r²SCAN run on MnNb2N3 [P-62m] finished: magnetic moment per atom = 0.00 μB/atom